DFT results

crystal & symmetry & case & method & result \\
\hline
rhombohedral PbCdS2 & R-3m & on the lattice of PbCdSe2 & HSE06 & calculated band gap Eg 1.62 eV \\
Nb2V2Ni2C & I-4m2 & - & GGA-PBE & cell length a 8.053 Å; c lattice constant 11.24 Å \\